{"compound": "Fe2Mn7", "space_group": "P-62m", "method": "PET-OMat-S (machine-learned potential)", "c44 [GPa]": 88.03, "Poisson's ratio (Hill)": 0.251, "v_L (polycrystal) [km s⁻¹]": 5.924, "polycrystalline transverse sound velocity [km s⁻¹]": 3.416, "Θ_D (elastic) [K]": 511.1}
{"compound": "LaIrGa2", "space_group": "Cmcm", "method": "DFT (PBEsol)", "bulk modulus B [GPa]": 104}
{"compound": "Sc3CoIn2", "space_group": "P4/mmm", "system": "at 15 GPa", "method": "DFT (PBEsol)", "relative volume change [%]": -12.29}
{"compound": "Hf4BP3", "space_group": "Pm-3m", "system": "at 1.5 GPa", "method": "DFT (r2SCAN)", "average DOS within approximately ±0.2 eV of the Fermi level [states/eV per atom]": 0.319}
{"compound": "SrAgAsS4", "space_group": "I-4", "method": "MVS", "remark": "doubtful", "harmonic mean of the directional hole effective masses [m_0]": 5.022}
{"compound": "Zr6CrAs2", "space_group": "P-62m", "system": "at 5 GPa", "method": "DFT (PBEsol)", "mean atomic volume [Å3/atom]": 18.3}
{"compound": "Sr2Cu2HgO2Se2", "space_group": "I4/mmm", "method": "DFT (PBEsol)", "mass density [g/cm3]": 6.966, "nearest-neighbor distance averaged over all atoms [Å]": 2.442, "a-axis length [Å]": 4.321, "length of lattice vector c [Å]": 17.70, "avg. NN distance at the Hg site (4 neighbors) [Å]": 2.160}
{"compound": "W3NbSi8", "space_group": "Cmmm", "method": "DFT (PBEsol)", "mean atomic volume [Å3/atom]": 13.7}
{"compound": "KFeF6", "space_group": "R-3", "method": "PBEsol+SOC", "maximum site-projected spin moment [Bohr magnetons]": 2.298, "largest single-atom μ_orb (magnitude) [Bohr magnetons]": 0.005}
{"compound": "Zn4P6N12S", "space_group": "I-43m", "system": "-4.5% uniaxial strain along [111], other dimensions held", "method": "DFT (PBEsol)", "computed band gap E_g [eV]": 4.32}
{"compound": "CSe2", "space_group": "P42/mnm", "method": "PET-OMat-S (machine-learned potential)", "remark": "doubtful: it includes the strain energy of another functional's geometry", "formation energy from the elements [eV per atom]": 0.66}
{"compound": "Mn3Rh", "space_group": "P-4m2", "method": "DFT (PBEsol)", "a-axis length [Å]": 3.599, "length of lattice vector c [Å]": 3.645, "mass density [g/cm3]": 9.418, "nearest-neighbor distance averaged over all atoms [Å]": 2.531, "smallest first-neighbour distance of manganese [Å]": 2.531, "distance from Mn to its farthest first-shell neighbor [Å]": 2.592}